Simulation summary

Formula  Symmetry  System  Method  Remark  Result
CdCu  P-6m2  on the lattice of AuCu  r2SCAN  -  mean distance to the nearest neighbour 2.693 Å; mean distance from the Cd site to its 12 nearest neighbours 2.765 Å
TiMo2  Cmmm  on the lattice of TiNb2  r2SCAN  -  mean distance to the nearest neighbour 2.795 Å; mean distance from the Mo site to its first shell of neighbours 2.893 Å
TiAg2  Cmmm  on the lattice of TiRu2  PBEsol  -  mean distance to the nearest neighbour 2.663 Å; mean distance from the Ag site to its 12 nearest neighbours 2.714 Å
AuHf  P4/nmm, no. 129  on the lattice of TaAu  r2SCAN  -  mean distance to the nearest neighbour 2.876 Å; mean distance from the Hf site to its 12 nearest neighbours 2.934 Å
potassium niobate  Amm2, no. 38  -  PBEsol  doubtful  mean distance to the nearest neighbour 2.075 Å
TaWGe  P4/nmm  on the lattice of TaVGe  r2SCAN  -  mean distance to the nearest neighbour 2.567 Å; mean distance from the W site to its 8 nearest neighbours 2.605 Å
InSr3O  Pm-3m, no. 221  on the lattice of Ba3InO  r2SCAN  -  mean distance to the nearest neighbour 2.980 Å; mean distance from the Sr site to its 2 nearest neighbours 2.752 Å
HfMoSe2Te2  P-3m1  on the lattice of HfZrSe2Te2  r2SCAN+rVV10  -  mean distance to the nearest neighbour 2.739 Å; mean distance from the Mo site to its 6 nearest neighbours 2.784 Å